Simulation summary

Crystal; Symmetry; Case; Functional; Remark; Result
CoNiGa2; P4/mmm, no. 123; P4/mmm atomic arrangement with 33% mixed pairs; r2SCAN; doubtful: the cells may be in different spin or electronic states, so their differences needn't come from the stated change; "DOS within ~0.4 eV of E_F 0.447 states/eV per atom; energy per atom referenced to the P4/mmm-ordered phase with 11% unlike pairs 13.91 meV/atom"
Ba3Ni2O6; I4/mmm, no. 139; (100) plane strained biaxially by -2.4%, remaining dimensions unchanged; r2SCAN; -; total magnetic moment per atom 0.18 Bohr magnetons per atom